Computed values

[r²SCAN] amorphous oxide with a metal composition of In:Ga:Zn = 5:1:6, O atom (bonded to 1 In, 1 Ga and 1 Zn; to 1 In, 1 Ga and 2 Zn without the defect; 1.94 Å from the defect) at an O vacancy holding one H (charge +1; as H on metal; the missing O was bonded to 2 In and 2 Zn; nearest metals Zn at 2.0 Å, In at 2.1 Å, In at 2.1 Å, Ga at 3.7 Å and Ga at 3.7 Å) (remark: such values missed their lab check; a learned potential made the glass; includes a lasting rearrangement of the glass): ¹⁷O quadrupole coupling constant (C_Q) = 3.33 MHz, EFG asymmetry parameter η = 0.74
[PBEsol] cluster of 5 indium atoms on the otherwise adsorbate-free (110) face of rutile TiO2, most stable structure located, not reacted with the substrate (remark: the same calculation in r2SCAN+rVV10 missed its lab check; a larger cell may hold a lower, longer shape; depends on the slab's thickness): energy per atom to break the cluster up completely into isolated adatoms on the surface = -0.41 eV, detachment energy of one atom to an isolated adatom = -0.59 eV, Eb/n relative to isolated gas-phase atoms (positive = bound) = 2.27 eV, ΔE of fission into supported clusters of size 3 and 2 = -0.82 eV
[r²SCAN+rVV10] short-circuited Au(001)/PbZr0.5Ti0.5O3(001)/Au(001) capacitor with a tetragonal P4mm film, 17 cation planes thick, ending in PbO, ordered alloy, fcc Au strained to fit the film, abrupt single-domain model, planes counted from the interface that the polarization points away from (remark: not checked against measurements): out-of-plane polar cation–anion displacement δz in cation plane 7 = 0.41 angstrom, out-of-plane polar cation–anion displacement δz in cation plane 8 = 0.31 angstrom, out-of-plane polar cation–anion displacement δz in cation plane 9 = 0.41 angstrom, out-of-plane polar cation–anion displacement δz in cation plane 10 = 0.31 angstrom, out-of-plane polar cation–anion displacement δz in cation plane 11 = 0.41 angstrom, out-of-plane polar cation–anion displacement δz in cation plane 12 = 0.31 angstrom
[PBEsol] SiO2(101) (α-cristobalite, 4.9 single silanols/nm²), band of the O-H stretch of OH bonded to Si (2 modes per cell) at the reacting site after the step O-Hf(C5H5)2Cl* + H2O → O-Hf(C5H5)2(OH)* + HCl (earlier: HfCp2Cl2 binds at O-H and loses Cl as HCl), computational cell 1.6 nm² in area (remark: not checked against measurements; another conformer than in r2SCAN+rVV10; the product may have lower forms; rough, from few k-points): IR intensity per cell summed over both in-plane directions = 120 km/mol
[LAK on r²SCAN geometries] a-InGaZnO4, O atom (bonded to 2 In and 1 Ga; 3.38 Å from the defect) at an O vacancy with one H 2.6 Å away (charge -1; as H on metal; the missing O was bonded to 1 In, 1 Ga and 1 Zn; the metals nearest to the vacant site are In at 1.5 Å, Ga at 1.6 Å, Ga at 2.6 Å, Ga at 3.5 Å and Ga at 3.6 Å) (remark: such values missed their lab check; a learned potential made the glass; the structure isn't a minimum in HSE06; metals trap two of the electrons, and in HSE06 such forms are almost never as stable as charge +1): ¹⁷O quadrupole coupling constant (C_Q) = 4.54 MHz
[HSE06 (relaxed in HSE06)] hydrogen interstitial (H_i) in amorphous In-Si oxide with In:Si = 14:1, averaged over samples, Fermi level at EC, chemical potential from ½H2 (remark: a learned potential made the glass; not checked against measurements): defect formation energy at the lowest-energy site, q = +1 = -1.50 eV, formation energy at the most stable site in charge state -1 (hydride only at charge -1) = 1.11 eV
[TASK on r²SCAN geometries] α-Ga2O3 (R-3c) doped with Sb on 6.25% of the Ga sites (2.6×10²¹ cm⁻³), periodic dopants in the neutral charge state, lattice vectors of the r2SCAN-relaxed undoped host, spin-orbit effects omitted (remark: not checked against measurements): calculated first moment of the Sb s gap-state energy referenced to the VBM = 2.95 eV, calculated Sb-s impurity band bottom relative to EV = 2.67 eV, calculated energy of the top of the Sb s gap level above Ev = 3.01 eV, occupancy of the Sb s gap level = 100 %, Sb site projection of the Sb s impurity level in the gap = 35 %
[r²SCAN] Ni3Si (space group Pm-3m), Na migration by the vacancy mechanism, on Ni's site, paired with a vacancy of Ni (remark: this method missed its lab check; an upper bound): activation energy for diffusion with a frozen-in vacancy concentration = 0.84 eV
[HSE06 (partly with r²SCAN force constants) + T-matrix and Boltzmann transport] wurtzite AlN (space group P6_3mc, no. 186), Al-site Co (Co_{Al}), charge state +1, 5 unpaired electrons, free-carrier scattering neglected, defect concentration 1 × 10²⁰ cm⁻³, directionally averaged (remark: the same calculation in r2SCAN missed its lab check on dopants that give free carriers; the defect's scattering is probably a little low; leaves out scattering by the defect's spin or reorientation): suppression of the phonon thermal conductivity at 300 K = 44 %, Δ(1/κ) at 300 K = 2.3 m K/kW
[DD-RSH-CAM] rhombohedral LaAlO3, Al-site Ag (Ag_{Al}) (remark: less sure for a partly filled d or f shell; r2SCAN misplaces the host's 4f levels; the host's gap may be too wide): acceptor ionization energy (0/-) = 2.82 eV, (0/-) CTL below the CBM = 3.60 eV, (-/2-) CTL above the VBM = 3.68 eV, (-/2-) CTL below the CBM = 2.74 eV
[DD-RSH-CAM] MgZnO2 (space group Pmc2_1, no. 26), O-site P (P_{O}), chemically ordered alloy, host site 2a with 2 Mg/2 Zn coordination, d_avg = 1.98 Å (remark: this method missed its lab check): highest thermodynamically stable charge state = 7 e, minimum stable charge state = -1 e
[detailed balance with unit sticking on optB88-vdW//rev-vdW-DF2] Al(CH3CH(CH2)CH3)2(N,N'-dimethylacetamidinate) adsorbed on RhAl(110) with mixed Al–Rh termination, Me-amd: N,N'-dimethylacetamidinate (remark: the same calculation in rev-vdW-DF2 missed its lab check on binding energies): log10 of the rate constant for desorption in s⁻¹ at 200 °C = -0.5
[DD-PBE0 on HSE06 geometries] monoclinic HfO2, In–F complex (In_{Hf}–F_{O}), charge -1, spin 1/2, on the O site with 3 Hf at a mean 2.08 Å, about C1 symmetry, nucleus: In with 6 O at 2.16 to 2.41 Å and 1 F at 2.28 Å, part of the defect and with the most spin (remark: this charge is never the stable one; the sign means little, as η is near 1): CQ(¹¹⁵In) = -102 MHz
[transition-state theory on PBEsol with r²SCAN+rVV10's prefactor] a single Ta adatom at a B step (with a triangular microfacet) of Re(0001) (remark: the same calculation in r2SCAN+rVV10 missed its lab check on barriers): edge-diffusion jump rate per path along the base of the step at 25 °C = 3.7e+06 s⁻¹, edge-diffusion jump rate per path along the base of the step at 100 °C = 5.2e+07 s⁻¹, edge-diffusion jump rate per path along the base of the step at 250 °C = 1.1e+09 s⁻¹, edge-diffusion jump rate per path along the base of the step at 400 °C = 5.6e+09 s⁻¹
[r²SCAN+rVV10] Pca2_1 Hf0.5Zr0.5O2 (010) slab in vacuum (6 cation layers), c is the polar axis, cation planes alternate between Hf and Zr, 1×2 surface unit cell, nothing adsorbed (remark: this method missed its lab check; it may have no barrier to the lower form; only metastable): deviation of the cation interplanar spacing d_1,2 from its bulk value (planes indexed from the higher-vacuum-level surface) = 7.3 %, deviation of the cation interplanar spacing d_2,3 from its bulk value (planes indexed from the higher-vacuum-level surface) = -3.1 %, deviation of the cation interplanar spacing d_3,4 from its bulk value (planes indexed from the higher-vacuum-level surface) = 3.0 %, deviation of the cation interplanar spacing d_4,5 from its bulk value (planes indexed from the higher-vacuum-level surface) = 0.0 %, deviation of the cation interplanar spacing d_5,6 from its bulk value (planes indexed from the higher-vacuum-level surface) = -3.1 %
[r²SCAN+rVV10] 6-layer WS2 stack with AbA CaC AbA BcB CaC AbA stacking, stacking written from the bottom layer up, anion sites capitalized (remark: not checked against measurements): proportion of the valence-band-edge state localised in layer 6 from the bottom = 14 %, conduction band edge Ec at 0.53 of the Γ–K distance from the zone center, relative to the vacuum level on the upper side = -4.230 eV, contribution of layer 1 from the bottom to the conduction band minimum = 13 %, contribution of layer 2 from the bottom to the conduction band minimum = 41 %, contribution of layer 3 from the bottom to the conduction band minimum = 30 %, contribution of layer 4 from the bottom to the conduction band minimum = 12 %
[optB88-vdW//rev-vdW-DF2] Si2H6/Ir(111) precovered with hfac at a density of 1.9 nm⁻², 1.61 nm² cell, hfac: hexafluoroacetylacetonate (remark: the same calculation in rev-vdW-DF2 missed its lab check on clean surfaces; an adsorbed state may be short-lived; only a state on top of the layer, and a chemisorbed one may have been missed; it may split as it lands): adsorption energy (negative values indicate binding) = -0.49 eV
[r²SCAN with half a core hole] amorphous Ga-Zn oxide (Ga:Zn = 5:1), O atom (neighbours Ga at 1.82 Å (which has 4 O), Ga at 1.94 Å (5 O), Zn at 2.26 Å (6 O)), defect-free, quenched sample 5, 1 eV broadening, energy scale calibrated to ZnO's measured peak (remark: such values missed their lab check; a learned potential made the glass): photon energy at which the O K-edge absorption cross section first reaches 0.25 Mb = 531.65 eV, centre of gravity of the oxygen K-edge X-ray absorption spectrum over 528–548 eV = 539.14 eV, O K-edge XAS peak position (1st of 2 peaks) = 533.2 eV, O K-edge XAS peak position (peak 2 of 2) = 541.2 eV
[LAK on r²SCAN geometries] AlP (F-43m) with Be on 6.25% of the Al sites (1.5×10²¹ cm⁻³), periodic array of neutral dopants, at the undoped r2SCAN lattice, no spin-orbit coupling (remark: not checked against measurements): scattering potential of the dopant for valence band holes (product of cell volume and r.m.s. matrix element, wave vector change 0.81 Å⁻¹, 0.16 eV from the band edge) = 40 eV Å³
[r²SCAN+rVV10] initially bare bixbyite Y2O3(111), after adsorbing 9.3 HBr per nm², removal of one surface atom as H2O(g), 1.94 nm² cell (remark: not checked against measurements; a rebuilt layer, which a real surface needn't reach; an upper bound): E_removal (easiest site found, any ligands from the surface) = 0.74 eV
[r²SCAN+rVV10] aniline adsorbed on GaN(0001), with three Cl for every four top Ga atoms, intact molecule, surface coverage 0.95 nm^-2 (remark: not checked against measurements; the slab has an unscreened polarization field; a bond of the surface opens): E_ads (negative for stable adsorption) = -0.69 eV
[HSE06] Mg/Si co-substituted wurtzite Al0.67Sc0.33N with cation-site fractions of 2.08% Mg and 2.08% Si, fully relaxed Al30Sc16SiMgN48 supercell, one special quasi-random structure (remark: the same calculation in r2SCAN+rVV10 missed its lab check): basal-plane high-frequency permittivity ε∞,11, 3 ∥ c = 4.73, εzz^∞ (z ∥ c) = 4.96
[detailed balance with unit sticking on RPBE//rev-vdW-DF2] CH3NCH2 adsorbed on Al/Ru-terminated RuAl(110) (remark: the same calculation in rev-vdW-DF2 missed its lab check on binding energies): log10 of the rate constant for desorption in s⁻¹ at 200 °C = 9.1, log10 of the rate constant for desorption in s⁻¹ at 300 °C = 10.6, log10 of the rate constant for desorption in s⁻¹ at 400 °C = 11.7
[PBEsol] polar orthorhombic (Pca21) HfO2 with Ba on 6.25% of the cation sites and Nb on 12.5% of the cation sites, zero external stress, one Hf26Nb4Ba2O64 SQS supercell, one domain, index 1 for the long axis and 3 for the polar axis, pointing along P relative to fluorite (remark: not checked against measurements): stiffness matrix element C11 = 314 GPa, stiffness matrix element C22 = 333 GPa, stiffness matrix element C33 = 327 GPa, stiffness matrix element C23 = 114 GPa, stiffness matrix element C13 = 95 GPa, stiffness matrix element C12 = 123 GPa